| Formula | Space group | Case | Method | Remark | Result |
|---|---|---|---|---|---|
| reaction SiBr* + H* → HBr* + Si* on Si-terminated TiSi(210) (axes b < c < a) | - | - | harmonic transition-state theory on r2SCAN+rVV10//rev-vdW-DF2 | the same calculation in rev-vdW-DF2 missed its lab check on barriers; only an estimate, as no saddle converged | log10 of the forward rate constant in s⁻¹ (200 °C, per site at unit coverages) 1.8; log10 of the forward rate constant in s⁻¹ (300 °C, per site at unit coverages) 3.9; log10 of the forward rate constant in s⁻¹ (400 °C, per site at unit coverages) 5.4; log10 of the backward rate constant in s⁻¹ (300 °C, per site at unit coverages) 11.6 |
| reaction GaH(NH2)⁺(g) → Ga(NH2)⁺(g) + H(g) | - | - | ωB97M-V//ωB97X-D3(BJ) | not checked against measurements | dissociation energy at 0 K 3.00 eV |
| the gas-phase ion-pair formation e⁻ + AlMePh → AlPh⁺ + CH3⁻ + e⁻ | - | - | PBE0-D3(BJ)//ωB97X-D3(BJ) | not checked against measurements | thermochemical threshold energy at 0 K 9.47 eV |
| Al(CH3CH(CH2)CH3)2(dmap) adsorbed on Al-terminated θ-CuAl2(001) | - | dmap: 1-dimethylamino-2-propoxide | RPBE//rev-vdW-DF2 | the same calculation in rev-vdW-DF2 missed its lab check | adsorption energy (negative if bound) 0.23 eV; formation energy (against Al(s), CH4(g), H2O(g), NH3(g) and H2(g)) 11.17 eV |
| Si substituting for Al at the 180° domain wall on (21-30) in wurtzite AlN | - | an IDB* with a kink every 2½ cells, whose step moves those kinks, at -2% biaxial strain across the polar axis, charge +1, one defect per 81 Å² of wall | PBEsol on r2SCAN+rVV10 geometries | not checked against measurements; uncorrected for its images' field, which can attract the wall | barrier for the wall to step through the defect (easier direction) 1.697 eV; barrier for the wall to step through the defect (harder direction) 1.698 eV; highest overall climb for the wall to pass the defect (easier direction) 1.698 eV; highest overall climb for the wall to pass the defect (harder direction) 1.735 eV |
| α-aluminium oxide | - | H_i defect, charge 0, spin 1/2, about S6 symmetry, nucleus: Al with 6 O at 1.89 to 1.97 Å and 1 H at 1.93 Å, 1.93 Å from the atom with the most spin, mean of 2 alike | hybrid DFT (HSE06) | this charge is never the stable one; the isotropic part lacks core polarization | principal ²⁷Al hyperfine value (smallest in size) -21.3 MHz; principal ²⁷Al hyperfine value (middle in size) -30.0 MHz; principal ²⁷Al hyperfine value (largest in size) -30.0 MHz |
| amorphous InGaZnO4 | - | metal with a share of the trapped electrons at an O vacancy (charge 0) | LAK on r2SCAN geometries | such values missed their lab check; a learned potential made the glass; some sites may ionize in a larger cell; some sites include a lasting rearrangement of the glass | size of the quadrupole coupling C_Q of ⁶⁷Zn (mean over 23 sites where that is Zn) 22.0 MHz; size of the quadrupole coupling C_Q of ⁶⁷Zn (lowest of 23 sites where that is Zn) 9.5 MHz; size of the quadrupole coupling C_Q of ⁶⁷Zn (highest of 23 sites where that is Zn) 50.9 MHz; scatter (1σ) of the size of the quadrupole coupling C_Q of ⁶⁷Zn (over 23 sites where that is Zn) 10.6 MHz; size of the quadrupole coupling C_Q of ⁶⁷Zn (mean over the 3 sites where it's bonded to 2 O) 38.8 MHz; size of the quadrupole coupling C_Q of ⁶⁷Zn (mean over the 17 sites where it's bonded to 3 O) 20.7 MHz |
| m-HfO2(-111) surface with mixed hydroxylation, 2.3 bridging and 2.3 terminal OH per nm² | - | reaction O-Hf(C5H5)(NMe2)2* + H2O → O-Hf(C5H5)(NMe2)(OH)* + HNMe2 (co-reactant's ligand exchange; following O-H* + HfCp(NMe2)3 → O-Hf(C5H5)(NMe2)2* + HNMe2; the grafted Hf is bonded to two O of the surface), 1.31 nm² cell | HSE06-D3(BJ)//r2SCAN+rVV10 | not checked against measurements | adsorption energy before reaction (negative if bound) -1.25 eV; reaction energy (from the separated reactants to the separated products) -1.03 eV; reaction energy (from the separated reactants to the adsorbed products, before desorption) 0.02 eV |
| interstitial Bi in organosilicate glass (SiCOH) with a methyl-to-Si ratio of 1 | - | charge +1, mean over cells' lowest sites | DFT (r2SCAN) | this method missed its lab check; the glass is a bond-switching model | distance from Bi to its nearest atom 1.80 Å |
| α-cristobalite SiO2(101) with 4.9 single silanols per nm² | - | Si atom (in C3H7Cl2Si; bonded to C and 2 Cl, and to O of the surface) of the adsorbed product of the step O-H* + Si(nPr)Cl3 → O-Si(nPr)Cl2* + HCl, coverage 0.61 per nm² | r2SCAN ΔSCF on r2SCAN+rVV10 geometries | not checked against measurements; the product may have lower forms | core-level Si 2p3/2 binding-energy shift (relative to Si bonded to C and 3 Cl in gaseous Si(nPr)Cl3) -0.40 eV; initial-state part of the Si 2p3/2 shift (relative to Si bonded to C and 3 Cl in gaseous Si(nPr)Cl3) 0.06 eV; final-state (screening) part of the Si 2p3/2 shift (relative to Si bonded to C and 3 Cl in gaseous Si(nPr)Cl3) -0.46 eV |
| GaN (wurtzite), B content 8.33% of cation sites | - | (0001) film at +2% biaxial strain, one quasi-random Ga44B4N48 cell | r2SCAN+rVV10 | not checked against measurements | lattice constant a 3.188 Å; lattice constant c 5.044 Å |
| a-La2Si2O7 | - | reaction Si-O + H2O → Si-OH + H-O of one molecule with one Si-O bond, at one 1.64 Å bond picked as typical, with the attacked Si bonded to 4 O, and the leaving O to 1 Si and 2 La at angles of 95° and 118° to the bond | PBE0-D3(BJ) on r2SCAN+rVV10 geometries | a learned potential made the glass | computed gap of the cell at Γ (before the molecule comes) 6.96 eV; computed gap of the cell at Γ (with the molecule beside it, before it reacts) 6.95 eV; computed gap of the cell at Γ (in the product) 6.98 eV |
| gas-phase reaction Ru(EtCp)Me(CO)2 + H2 → Ru(EtCp)H(CO)2 + CH4 | - | - | transition-state theory on ωB97M(2)//PBE0-D3(BJ) | not checked against measurements; oxidative addition wasn't searched | log10 of the rate per molecule in s⁻¹ under 100 Pa of the co-reactant (200 °C) -19.0; log10 of the rate per molecule in s⁻¹ under 100 Pa of the co-reactant (300 °C) -14.9; log10 of the rate per molecule in s⁻¹ under 100 Pa of the co-reactant (400 °C) -12.0 |
| bare C54-TiSi2(001) | - | C atom (bonded to H, 2 C and Pt, and to Ti of the surface) of intact adsorbed Pt(MeCp)Me3, coverage 0.64 per nm² | r2SCAN ΔSCF on r2SCAN+rVV10 geometries | not checked against measurements; the thin slab distorts; the surface is metastable, as it has a lower form; partly dissociated, with a bond stretched by over 18%; at best metastable, as a reacted form is lower | core-level C 1s binding-energy shift (relative to C bonded to H, 2 C and Pt in gaseous Pt(MeCp)Me3, 1.43, 1.43 and 2.33 Å from its heavy neighbours, after adding the adsorbate-free surface's work function) -1.78 eV; initial-state part of the C 1s shift (relative to C bonded to H, 2 C and Pt in gaseous Pt(MeCp)Me3, 1.43, 1.43 and 2.33 Å from its heavy neighbours, after adding the adsorbate-free surface's work function) 0.42 eV; final-state (screening) part of the C 1s shift (relative to C bonded to H, 2 C and Pt in gaseous Pt(MeCp)Me3, 1.43, 1.43 and 2.33 Å from its heavy neighbours, after adding the adsorbate-free surface's work function) -2.20 eV |
| gaseous SiH2I2 | - | 10 Pa in 100 Pa of N2 | unimolecular rate theory on ωB97M(2)//PBE0-D3(BJ) | the same calculation in ωB97M-V missed its lab check on main-group rates | log10 of the total one-step unimolecular decomposition rate in s⁻¹ (100 °C) -21.0; log10 of the total one-step unimolecular decomposition rate in s⁻¹ (200 °C) -13.8; log10 of the total one-step unimolecular decomposition rate in s⁻¹ (300 °C) -9.3; log10 of the total one-step unimolecular decomposition rate in s⁻¹ (400 °C) -6.1; temperature at which the total one-step unimolecular decomposition rate reaches 0.01 s⁻¹ 605 °C |
| CH4 adsorbate on a hydroxylated monoclinic ZrO2(-111) surface with a bridging OH coverage of 4.5 per nm² | - | coverage 0.75 per nm², intact | rev-vdW-DF2//r2SCAN+rVV10 | not checked against measurements | adsorption energy (negative if bound) -0.21 eV |
| HfZrO4 | Pc | Mg on Hf's site next to interstitial H, an ordered alloy, in its lowest form at each charge | hybrid DFT (HSE06) | the pair may not be bound; not checked against measurements | transition level above the valence band top at a hydrostatic volume change of -1.5% (-1/-3) 4.491 eV; transition level above the valence band top at a hydrostatic volume change of +1.5% (-1/-3) 4.405 eV; transition level above the valence band top at -2% biaxial strain in the (001) plane (-1/-3) 4.468 eV; transition level above the valence band top at +2% biaxial strain in the (001) plane (-1/-3) 4.411 eV; transition level above the valence band top at -1% strain under uniaxial stress along [100] (-1/-3) 4.418 eV; transition level above the valence band top at +1% strain under uniaxial stress along [100] (-1/-3) 4.467 eV |
| amorphous In-Ga oxide (In:Ga = 1:5) | - | O atom (bonded to 2 In and 1 Ga; to 2 In and 2 Ga without the defect; 2.73 Å from the defect) at interstitial H (charge -1; as a hydroxyl; nearest metals Ga at 2.4 Å, Ga at 2.4 Å, In at 2.5 Å, In at 2.6 Å and Ga at 3.0 Å) | DFT (r2SCAN) | not checked against measurements; a learned potential made the glass; metals trap two of the electrons, and in HSE06 such forms are almost never as stable as charge +1; without the cell's charged background, about 0.2 eV higher per unit of positive charge; with the core hole its sign may differ | initial-state O 1s binding-energy shift (relative to its element's mean in the defect-free film) -0.38 eV; initial-state O 1s binding-energy shift (relative to the same atom without the defect) 0.05 eV |
| the reaction Rh(acac)(cod)* → Rh(acac)* + cod* on Rh(111) precovered with 2.5 CH3 per nm² | - | 1.57 nm² cell, acac: acetylacetonate, cod: 1,5-cyclooctadiene | rev-vdW-DF2 | this method missed its lab check on clean surfaces' barriers; the layer rearranges into a higher form than its reference, and a lower one may exist; the search may have missed a lower arrangement of the layer; DFT didn't follow the whole path | activation barrier from the adsorbed reactant 1.59 eV |
| cubic Laves phase NaPt2 | - | r2SCAN structure | r2SCAN with spin–orbit coupling | - | ballistic conductance per area (across the (001) plane) 0.544 ×10¹⁵ S/m²; ballistic conductance per area (across the (110) plane) 0.542 ×10¹⁵ S/m²; ballistic conductance per area (across the (111) plane) 0.520 ×10¹⁵ S/m² |
| otherwise H-covered Ge(110) | - | reaction Al(CH3)3(g) → Al(CH3)2* + CH3* (dissociative adsorption) at two bonded surface atoms (bare Ge and bare Ge), 1.36 nm² cell | RPBE//r2SCAN+rVV10 | r2SCAN+rVV10 missed its lab check on barriers; the saddle may be that of another motion | activation barrier (from the adsorbed state) 0.15 eV; transition-state energy (relative to the separated reactants) 0.21 eV; reverse barrier 0.96 eV; overall barrier (largest rise from any state to a later one) 0.21 eV |
| wurtzite gallium(III) nitride | P63mc | v_N–Ge_Ga, charge 0, atom: Ga with 3 N at 1.96 to 1.98 Å, 1.8 Å from the defect | PBEsol ΔSCF on r2SCAN geometries | such values missed their lab check, which had only other elements | core-level Ga 2p binding-energy shift (relative to the perfect crystal) -0.15 eV |
| near-interface oxygen vacancy in a-HfO2/a-InGaZn4O7 | - | 6.7 Å into the amorphous InGaZn4O7 from interface 1, total charge 0, reaction: the O vacancy + H2 → 2 H on its cations | hybrid DFT (HSE06) | one path at one site in one model; not checked against measurements | forward barrier 1.48 eV; reverse barrier 0.72 eV; reaction energy (final less initial state) 0.76 eV |
| a free-standing (001) film of 6 cation layers cut from anatase (I41/amd) TiO2 | - | 2×2 cell, with 1 H2O taken up on each face per 57 Å² cell | r2SCAN+rVV10 | this method missed its lab check | surface energy (mean of both faces, relative to the crystal and free H2O at 0 K) 0.96 J/m2; energy change from the bare film (per H2O taken up, negative if favorable) -1.408 eV |
| In-Ga-Zn oxide (amorphous, 1:4:1 metal atomic ratio) | - | O atom (bonded to 1 In and 2 Ga; 2.95 Å from the defect) at interstitial H (charge -1; as H on metal; nearest metals Ga at 1.6 Å, Ga at 2.9 Å, Ga at 3.1 Å, In at 3.2 Å and In at 3.2 Å) | DFT (r2SCAN) | not checked against measurements; a learned potential made the glass; usually not the lowest form at this charge; includes a lasting rearrangement of the glass; without the cell's charged background, about 0.2 eV higher per unit of positive charge; with the core hole its sign may differ | initial-state O 1s binding-energy shift (relative to its element's mean in the defect-free film) 0.48 eV; initial-state O 1s binding-energy shift (relative to the same atom without the defect) 0.00 eV |
| In-Ga-Zn oxide (amorphous, 1:1:2 metal atomic ratio) | - | O atom (bonded to 2 Ga and 2 Zn; 3.05 Å from the defect) at an O vacancy holding one H (charge +1; as H on metal; the missing O was bonded to 1 In and 2 Zn; nearest metals Zn at 1.8 Å, In at 2.0 Å, Zn at 2.8 Å, Zn at 2.9 Å and Zn at 3.0 Å) | DFT (r2SCAN) | such values missed their lab check; a learned potential made the glass | quadrupole coupling C_Q of ¹⁷O 2.90 MHz; field-gradient asymmetry η 0.42 |
| diamond cubic Si | Fd-3m | interstitial N, net spin 1 μB at charge 0 and 0 μB at charge -1, in a metastable form at charge -1 | HISS | such values missed their lab check | vertical photoionization energy (electron release from charge -1) 0.35 eV; vertical emission energy if radiative (hole capture at charge -1) 1.08 eV |
| clean Si(001)-2×1 at an in-plane strain of +1.5% | - | reaction Ga (adatom) + Si (top layer) → Ga (top layer) + Si (adatom) (incorporation of an adatom), 2.44 nm² cell | r2SCAN+rVV10 | not checked against measurements | incorporation energy (negative if favourable) -0.01 eV |
| SiCl3F(ads) → SiCl2F(ads) + Cl(ads) on Si-terminated Mo3Si(110) | - | - | harmonic transition-state theory on optB88-vdW//rev-vdW-DF2 | the same calculation in rev-vdW-DF2 missed its lab check on barriers; DFT didn't follow the whole path | log10 of the forward rate constant in s⁻¹ (200 °C) 9.1; log10 of the forward rate constant in s⁻¹ (300 °C) 9.6; log10 of the forward rate constant in s⁻¹ (400 °C) 10.0; log10 of the backward rate constant in s⁻¹ (300 °C, per site at unit coverages) 0.8; log10 of the reaction probability per collision from the gas (300 °C) -2.3 |
| Ir | Fm-3m | F trapped at a vacancy, F next to 9 Ir, including the vacancy's formation, F taken from F2 gas | DFT (r2SCAN) | not checked against measurements | solution energy (without zero-point energy) 1.73 eV; solution energy (with zero-point energy) 1.73 eV |
| gaseous SnF2I | - | name: difluoroiodotin | ωB97M-V//ωB97X-D3(BJ) | - | I 5p share of the orbital emptied by vertical ionization 30 %; Sn 5s share of the orbital emptied by vertical ionization 29 %; Sn 5p share of the orbital emptied by vertical ionization 22 %; F 2p share of the orbital emptied by vertical ionization 14 %; root-mean-square radius of the orbital emptied by vertical ionization 2.1 Å |
| P substituting for Al at the Σ9 (221)[1-10] symmetric tilt grain boundary in CsCl-type RuAl | - | substituting for Al 1.7 Å from the boundary plane, one solute atom per 0.80 nm² | DFT (r2SCAN) | not checked against measurements | segregation energy from a substitutional site in bulk RuAl (negative if bound) 0.35 eV |